{"formula": "HgZnTe2", "sg": "P-4m2", "xc": "GGA-PBE", "remark": "without LO-TO splitting", "top zone-centre optical mode [cm-1]": 160}
{"formula": "Fe2PtPd", "sg": "P4/mmm, #123", "case": "-3% biaxial strain in the (100) plane", "xc": "GGA-PBEsol", "net magnetic moment μ [μB per atom]": 1.63}
{"formula": "WAsBr", "case": "nanosheet, +0.5% biaxial strain in its plane", "xc": "rev-vdW-DF2", "total energy per atom referenced to zero strain [meV/atom]": 0.670, "mean normal membrane stress (tension positive) [N/m]": 0.523}
{"formula": "L12 Pd3Fe", "xc": "GGA-PBEsol", "remark": "doubtful", "net magnetic moment μ [μB per atom]": 1.07, "experiment": "saturation moment per atom = 1 μB (Cu3Au type, approximate value)"}
{"formula": "Sc3C2Cl", "sg": "P-3m1, #164", "xc": "SevenNet-0 (machine-learned potential)", "lowest ω_opt(Γ) (< 0 if imaginary) [cm-1]": 113.5}
{"formula": "ordered GaTe0.25Se0.75", "sg": "P3m1, #156", "case": "-0.5% biaxial strain in the (0001) plane", "xc": "PBE+D3(BJ)", "out-of-plane strain ε⊥ for the (0001) orientation [%]": 0.332}
{"formula": "CoRuGeSi", "sg": "P4mm, #99", "case": "-3% biaxial strain in the (110) plane", "xc": "r²SCAN", "density of states within about 0.2 eV of the Fermi energy [states/eV per atom]": 0.567, "average Fermi velocity [10⁵ m/s]": 2.724, "total energy per atom referenced to zero strain [meV/atom]": 34.69, "mean in-plane normal stress in the tension-positive convention [GPa]": -15.34}
{"formula": "GeSn2C2", "sg": "Imm2, #44", "case": "at 0.5 GPa", "xc": "DFT-LDA", "volume per atom [A^3/atom]": 16.8}
{"formula": "PbSiGe", "sg": "Cm", "xc": "SevenNet-0 (machine-learned potential)", "remark": "doubtful: it relaxed to a cell whose proportions differ from the given one's by over 8%", "volume per atom [A^3/atom]": 28.9}
{"formula": "Sc5InN6", "sg": "Cmmm, #65", "case": "-2% biaxial strain in the (001) plane", "xc": "MACE-MPA-0 (machine-learned potential)", "total energy per atom referenced to zero strain [meV/atom]": 12.95, "mean in-plane normal stress in the tension-positive convention [GPa]": -9.380}
{"formula": "rock-salt strontium selenide", "xc": "GW (G0W0@PBE)", "computed smallest valence-to-conduction band gap at the same k-point [eV]": 4.220, "experiment": "smallest direct gap = 4.47 eV (NaCl type, single crystal, 2 K, direct gap at X point)"}
{"formula": "Sc2GaN3", "sg": "Immm, #71", "case": "on the lattice of Sc2InN3", "xc": "GGA-PBE", "VRH shear modulus G [GPa]": 65.48, "Hill-averaged Young's modulus [GPa]": 168.2}
{"formula": "PbI2", "case": "sheet", "xc": "r²SCAN", "directionally averaged hole effective mass (harmonic mean) [m₀]": 1.269, "average in-plane Young's modulus Y2D [N/m]": 14.62}
{"formula": "TaTi4C5", "sg": "R-3m, #166", "case": "+3% uniaxial strain along [0001], other dimensions held", "xc": "r²SCAN", "average distance from each atom to its closest neighbor [Å]": 2.196, "min. Ti–1NN distance [Å]": 2.180, "d_max from Ti to its first coordination shell [Å]": 2.222}
{"formula": "ordered Sn0.5Si0.5O2", "sg": "Pmma, #51", "case": "at 6 GPa", "xc": "GGA-PBE", "me* [m₀]": 0.55}
{"formula": "B2 MgY", "sg": "Pm-3m", "xc": "DFT-LDA", "density of states within about 0.2 eV of the Fermi energy [states/eV per atom]": 1.204, "average Fermi velocity [10⁵ m/s]": 2.879}
{"formula": "C3Si3N8", "sg": "P-6, #174", "xc": "r²SCAN", "computed smallest valence-to-conduction band gap at the same k-point [eV]": 2.838}
{"formula": "Sc4Y2O9", "sg": "R3", "xc": "GGA-PBEsol", "formation enthalpy [eV per atom]": -3.55}
{"formula": "α-GeTe", "sg": "R3m", "case": "+2.25% biaxial strain in the (0001) plane, other dimensions held", "xc": "GGA-PBE", "average distance from each atom to its closest neighbor [Å]": 2.882, "min. Te–1NN distance [Å]": 2.882, "d_max from Te to its first coordination shell [Å]": 2.882}
{"formula": "LiAuSe", "sg": "P63/mmc, #194", "xc": "PET-MAD-S 1.6 (machine-learned potential)", "remark": "without LO-TO splitting", "top zone-centre optical mode [cm-1]": 235}
{"formula": "In2SeS", "sg": "P-3m1", "xc": "PET-MAD-S 1.6+D3(BJ) (machine-learned potential)", "volume per atom [A^3/atom]": 27.8}
{"formula": "GeWO5", "sg": "I4mm", "xc": "HSE06@PBE", "computed band gap [eV]": 3.63}
{"formula": "Na3H6TaO7", "sg": "R3", "case": "+2.4% biaxial strain in the (0001) plane, other dimensions held", "xc": "GGA-PBEsol", "remark": "doubtful", "directionally averaged hole effective mass (harmonic mean) [m₀]": 5.308}
{"formula": "tetragonal K2SnCl6", "sg": "P4/mnc", "case": "-3% uniaxial strain along [001]", "xc": "PBE0@PBE", "computed band gap [eV]": 4.71}